{"formula": "In₄SbS₈", "sg": "#216", "xc": "r2SCAN meta-GGA", "formation energy per atom [eV per atom]": -0.5}
{"formula": "AgZnInSe3", "sg": "Cm", "case": "(010) surface", "xc": "r2SCAN+rVV10", "IP [eV]": 5.7}
{"formula": "Ni3Sn4", "sg": "C2/m", "case": "(112) surface, no spin", "xc": "r2SCAN meta-GGA", "specific surface energy [J/m²]": 1.1}
{"formula": "SrGe₂", "sg": "#164", "xc": "phonons alone in r2SCAN, at 300 K", "electronic mean free path ℓ at room temperature from r²SCAN, with any spin–orbit coupling correction included [nm]": 27.5, "phonon contribution to the electrical resistivity at room temperature [μΩ cm]": 55.93}
{"formula": "Ca2HgZnS4", "sg": "I-42m", "xc": "r2SCAN+rVV10", "bulk modulus [GPa]": 54}
{"formula": "Sr₂P₆O₁₇", "sg": "#4", "xc": "r2SCAN meta-GGA", "net magnetic moment μ [μ_B/atom]": 0.0}
{"formula": "TlSr₃Li", "sg": "#63", "xc": "DFT (PBEsol)", "bulk modulus [GPa]": 19}
{"formula": "MoOF₃", "sg": "#14", "xc": "r2SCAN meta-GGA", "volume [Å³ per atom]": 14}